TiSnS₂Se₂ (space group Cm), two-dimensional structure, 2 layers; r2SCAN+rVV10 (remark: doubtful); E_vac − EF: 5.99 eV
CuPt-ordered GaP₀.₅As₀.₅ (space group R3m), (11-20) surface, 5.9 Å film; PBEsol+D3(BJ); calculated minimum vertical band gap: 0.484 eV; vs measured: GaP0.5As0.5 (alloy, F-43m): smallest direct gap 2.04 eV (polycrystal, 1e+17 carriers per cm³, 300 K, electroreflectance)